Computed values

| Formula | Space group | Functional | Density of states within about 0.2 eV of the Fermi energy [states/eV per atom] |
|---|---|---|---|
| W3HfB4 | Pmm2 | LAK | 0.303 |